Computed values

With rMS-RPBEl, we obtain for neutral V_Ga (site 3 of 3) in AlGa₅Mg₆ in No. 71 (36-site supercell, all Δμ = 0 relative to the elemental phases) (remark: doubtful: it includes the strain energy of another functional's geometry) a ΔEf of 1.14 eV.
Calculations on neutral V_Ge in AgMg₂GeTe₄ in No. 121 (32-site supercell, all Δμ = 0 relative to the elemental phases) with HSE06 (remark: doubtful: it includes the strain energy of another functional's geometry) yield a ΔEf of -0.24 eV.
Calculations on the (100) facet of Cd₅SeTe₄ in No. 119 (thickness t = 4.5 Å) with HSE03 yield an electron affinity χ of 3.42 eV.
With PBEsol, we obtain for Sb_Sn (site 2 of 2) in Sn₄AuK₃ in No. 59 (1-in-16 replacement) a substitution energy E_sub of 0.02 eV.
Calculations on a thin (100)-oriented layer of Rh₈Ru (~8 Å thick ({110} of the parent cubic lattice), outermost Rh replaced by Ni) with PBEsol yield a calculated band gap of 0.00 eV.
With HSE06, we obtain for the (110) facet of YK₂O₆I in No. 225 (thickness t = 11.6 Å) a calculated band gap of 3.48 eV.
With PBEsol, we obtain for a thin (101)-oriented layer of Ag₃Pd₄ (approx. thickness: 8 Å, orientation: {771} (parent cubic basis)) a WF of 4.72 eV.
With PBEsol, we obtain for CuSc₂Y in No. 63 an average volume per atom of 22.2 Å3/atom.
With SCAN+rVV10, we obtain for ZrSn2TiTe8 in C2/m (remark: doubtful: it includes the strain energy of another functional's geometry) a formation energy referenced to the R3̄m phases of Zr₃TiTe₈ and Sn₃TiTe₈ of 9.028 meV atom⁻¹.
Calculations on the (11-20) surface of Co3Ag in P-6m2 (5.2 Å film) with r²SCAN yield a γ_surf of 1.65 J/m².
Calculations on CoFr₂F₆ in No. 225 with HSE06 (remark: doubtful: the cells may be in different spin or electronic states, so their differences needn't come from the stated change) yield a calculated max. energy gap near EF of 1.998 eV, a calculated energy gap between occupied and unoccupied states of 1.998 eV and a maximum local spin moment of 0.968 μ_B.
Calculations on the (110) facet of PdPt₈ in No. 139 (thickness t = 17.6 Å) with PET-MAD-S 1.6 (machine-learned potential) yield a γ_surf of 1.90 J/m².
Calculations on Al₃AgY₃Ge₂ in No. 157 with PBEsol yield a density of states within about 0.4 eV of the Fermi energy of 0.415 states/eV per atom.
Calculations on the (101) facet of Al₄CuNi₅ in No. 123 (thickness t = 11.3 Å) with HSE06 (remark: doubtful: it includes the strain energy of another functional's geometry) yield a γ_surf of 2.37 J/m².
With TASK, we obtain for I substituting for S (site 4 of 4) in BiS2 in C2/m (1 in 24) a total spin moment ms of the cell of 1.004 μ_B and a maximum local spin moment of 0.402 μ_B.
With PBEsol+DMFT, we obtain for neutral V_Nb in NbSeBr₃ in No. 13 (40-site supercell) a largest long-lived d-shell local moment in the paramagnetic state of 0.400 μ_B and a largest equal-time local magnetic moment of any d shell of 1.637 μ_B.
With TASK, we obtain for Ta_Ge in rutile GeO₂ in No. 136 (1-in-8 replacement) (remark: doubtful: differences from other cells or methods may come from unequal k-meshes, smearings or other settings) a maximum local spin moment of 0.747 μ_B.
With HSE06, we obtain for Y3ZnGa2 in P4/mmm (remark: doubtful) a density of states within about 0.2 eV of the Fermi energy of 0.385 states/eV per atom.
Calculations on LiCoC4O4 in P-43m with LDA yield a calculated max. energy gap near EF of 4.067 eV and a calculated energy gap between occupied and unoccupied states of 4.067 eV.
Calculations on Te_Cl in RbGeF₂Cl in No. 11 (1-in-6 replacement) with mBEEF (remark: doubtful: it includes the strain energy of another functional's geometry) yield a substitution energy E_sub of 3.08 eV.
Calculations on the (100) surface of Cu4Al in P21/m (8.4 Å film) with HSE06 yield a density of states within about 0.2 eV of the Fermi energy of 0.286 states/eV per atom.
Calculations on the (10-11) surface of SrMg2As2 in P-3m1 (16.9 Å film) with HISS yield a calculated band gap of 2.32 eV.
With HSE06, we obtain for Si substituting for O (site 3 of 5) in monoclinic Y2O3 in C2/m (1 in 27) a calculated max. energy gap near EF of 2.105 eV, a calculated energy gap between occupied and unoccupied states of 1.398 eV, a total spin moment ms of the cell of 2 μ_B and a maximum local spin moment of 0.798 μ_B. In the lab, undoped Y2O3 (Ia-3) shows a band gap of 5.6 eV (approximate value).
With HISS, we obtain for SnCa₂Te₃ in No. 71 an electron effective mass m* of 0.13 m₀.
Calculations on the (100) facet of In₃TiZr₄ in No. 139 (thickness t = 10.8 Å) with LDA (remark: doubtful: it includes the strain energy of another functional's geometry) yield a γ_surf of 1.65 J/m².
With LDA, we obtain for Se_Sb in U₂SbN₂ in No. 164 (1-in-6 replacement) (remark: doubtful: it includes the strain energy of another functional's geometry) a substitution energy E_sub of -1.61 eV.
Calculations on Lu_Mo in tetragonal MoBaO₄ (1-in-4 replacement) with optB88-vdW yield a calculated max. energy gap near EF of 2.221 eV and a calculated energy gap between occupied and unoccupied states of 0.281 eV. Measurements on undoped MoBaO4 (scheelite, I41/a) find an optical gap of 4.3 eV (powder, solid-state synthesis at 900 C, crystallite size 154 nm, UV-Vis absorption).
Calculations on Ga₄Rh₅Ti in No. 123 with r²SCAN+SOC yield a density of states within about 0.2 eV of the Fermi energy of 0.388 states/eV per atom.
With vdW-DF2, we obtain for the (100) facet of Ru₂NdGe₂ in No. 139 (thickness t = 4.2 Å) a WF of 4.13 eV.
With HSE06+D3(BJ), we obtain for a nanosheet of MoTa₂S₅Se in No. 8 (1-layer-thick film) a density of states within about 0.2 eV of the Fermi energy of 0.476 states/eV per atom.
With r²SCAN+rVV10, we obtain for Ga₂Sc₄Ge₃O₁₅ in No. 9 (remark: doubtful: it includes the strain energy of another functional's geometry) a ΔHf of -2.77 eV per atom.
With HSE06, we obtain for neutral V_In in In₃NiPt₂La₃ in No. 157 (27-site supercell, all Δμ = 0 relative to the elemental phases) (remark: doubtful: it includes the strain energy of another functional's geometry) a ΔEf of 1.93 eV.